First-principles data

We ran r2SCAN+rVV10 on triclinic C35H30BrFN4O4 in P1 and found that its conduction-band effective mass along b is 2.1 m_0.

When triclinic C14H14N4O6 in P-1 is calculated with r2SCAN+rVV10, the electron occupation of the 2p subshell per carbon atom is 2.4, the DOS-weighted average of E − E_VBM over occupied C 2p states is -5.58 eV, the electron occupation of the 1s subshell per hydrogen atom is 0.6, the DOS-weighted average of E − E_VBM over occupied H 1s states is -6.96 eV, the electron occupation of the 2p subshell per oxygen atom is 4.7 and the DOS-weighted average of E − E_VBM over occupied O 2p states is -3.06 eV.